Computed values

Yb$_{2}$PdPtSb$_{2}$ in P-4m2, superlattice with 1/1 periodicity
functional: SevenNet-l3i5 (machine-learned potential)
bulk modulus: 75 GPa

ZnSiO3 in R3c
functional: HSE06
median energy of the optical transitions: 14.10 eV

FeRuP2 in Imm2
functional: HSE06
remark: doubtful: it relaxed to a cell whose proportions differ from the given one's by over 8%
density of states within about 0.4 eV of the Fermi level: 0.289 states/eV per atom

WB$_{2}$ in R-3m
functional: MVS
density of states within about 0.4 eV of the Fermi level: 0.265 states/eV per atom